formula, symmetry, case, theory, remark, result, experimental value
Al5 Co3 Ge1 Ru3, "Cmmm, orthorhombic", 2/2 SL, DFT-r2SCAN, -, net magnetic moment μ 0.08 μB/atom, -
Zr2SnPt, Amm2, 3 + 3 superlattice, DFT-r2SCAN, -, DOS within ~0.4 eV of EF 0.599 states/eV per atom, -
Ga1 Ge1 Si1 Y1, "P4/mmm, tetragonal", 1/1 SL, DFT-HSE06, -, cell volume per atom 18.9 A^3/atom, -
Cu3 Sn1, "P63/mmc, hexagonal", -, SCAN+rVV10, doubtful: it includes the strain energy of another functional's geometry, E_f 0.00 eV per atom, Cu3 Sn1 (ε): formation enthalpy = -31 kJ/mol (298 K)
Fe1 La1 W1, "Imma, orthorhombic", -, DFT-r2SCAN, -, cell volume per atom 18.7 A^3/atom, -
Cs1 S2 Tb1, "R-3m, rhombohedral", -, HLE17, -, net magnetic moment μ 1.50 μB/atom, -
ZrTiSiGe, Pmmm, 1 + 1 superlattice, WC, -, DOS within ~0.4 eV of EF 0.582 states/eV per atom, -
Sr3MgSe2S2, P4mm, 2 + 2 superlattice, DFT-PBEsol, -, E_f -1.84 eV per atom, -